Calculated properties

When the Ir(Hf) defect in monoclinic HfO2 (space group P21/c, monoclinic) (charge -2, spin 1/2, about C1 symmetry, nucleus: Hf with 7 O at 2.04 to 2.30 Å, 3.59 Å from the atom with the most spin) is calculated with DFT-HSE06 (remark: hardly checked against measurements for such a metal; this charge is never the stable one; the isotropic part lacks core polarization), the isotropic component of the ¹⁷⁷Hf hyperfine tensor is 18.6 MHz and the dipolar ¹⁷⁷Hf hyperfine coupling constant T (A∥ = a_iso + 2T) is 1.27 MHz.